{"compound": "Na₂AlGaTe₄", "space_group": "Pc", "method": "hybrid DFT (HSE06)", "avg. NN distance at the Na site (4 neighbors) [Å]": 3.119}